Calculated properties

We ran PBEsol on HSE06 geometries on a defect pair of substitutional N and the vacancy in Ge (expt. lattice, Q = 0, spin state S = 1/2, point symmetry ≈ Cs) (remark: probably depends on the cell's size; sensitive to the k-mesh) and found that its summed spin population Σρ(Ge) is 1.00 electrons and its summed spin population Σρ(N) is 0.00 electrons.